formula & space group & system & method & remark & result \\
\hline
ScGa3O6 & Cm & - & DFT-LDA & - & V/N 10.3 Å³ per atom \\
antiperovskite PbCa3O & Pm-3m & - & rSCAN & doubtful: the differences between the cells may be largely numerical noise or rounding & minimum optical phonon frequency ω_min at the Γ point (imaginary modes negative) 71.50 cm-1 \\
PdCoGe & P3m1 & - & MACE-MPA-0 (machine-learned potential) & - & minimum optical phonon frequency ω_min at the Γ point (imaginary modes negative) 76.98 cm-1 \\
Ge3N4 & I-43d & - & DFT-LDA & - & V/N 11.2 Å³ per atom \\
AuAgB2C2 & P-3m1 & - & r2SCAN+rVV10 & - & electronic density of states near the Fermi level (within about 0.2 eV) 0.210 states/eV per atom \\
InBNP & P-6m2 & - & DFT-LDA & without LO-TO splitting & top zone-centre optical mode 438 cm-1 \\
TaBiI & P3m1 & - & r²SCAN & - & calculated band-gap energy 0.00 eV \\
Ni2CoSi6 & Immm & +1.5% biaxial strain in the (001) plane & CHGNet 0.3.0 (machine-learned potential) & - & V/N 13.2 Å³ per atom \\
Zn6YLiP5 & I4mm & at 0.5 GPa & PBE+D3(BJ) & - & a 3.797 angstrom; length of lattice vector c 30.83 angstrom; mass per unit volume 4.803 g/cm3; average nearest-neighbour interatomic distance 2.514 angstrom; d_min(P–first shell) 2.355 angstrom; largest P–ligand distance in the first coordination shell 2.570 angstrom \\
In2GaScTe6 & P-6m2 & - & MACE-MPA-0 (machine-learned potential) & without LO-TO splitting & top zone-centre optical mode 275 cm-1 \\
NbCuKN2 & P-4m2 & - & SevenNet-0 (machine-learned potential) & without LO-TO splitting & top zone-centre optical mode 401 cm-1 \\
VTa4C5 & R-3m & - & GGA-PBEsol & - & E_form -0.62 eV/atom \\